Calculations on one added water molecule (whole or as two hydroxyls) in amorphous InGaZnO4 (cooled at 270 K/ps) (at a site beside a void where it rests at charge 0 as two hydroxyls, with O bonded to Zn at 2.00 Å, Zn at 2.06 Å, Ga at 2.11 Å, and O bonded to Zn at 2.06 Å, In at 2.11 Å, Fermi level at the conduction band minimum, against water vapour) with HISS (remark: a learned potential made the glass; not checked against measurements, and a related check on crystals missed; without dispersion; one site in one model) yield a formation energy (charge 0) of -1.20 eV.